DFT results

[LAK] BaSrFeTaO₆ (#216) (remark: not the ground state; doubtful: it includes the strain energy of another functional's geometry): ΔE_mix vs. Fm-3m Ba₂FeTaO₆ and Fm-3m Sr₂FeTaO₆ = 7.128 meV/atom